Compound; Symmetry; Case; Method; Density of states N(E) averaged over approximately E_F ± 0.2 eV [states/eV per atom]; Energy relative to the unstrained structure [meV per atom]; σ (uniaxial, tension positive) [GPa]
TiPdSi2; Pmn21; +1% uniaxial deformation along [001], cell otherwise fixed; DFT-PBEsol; 0.422; 1.099; 2.673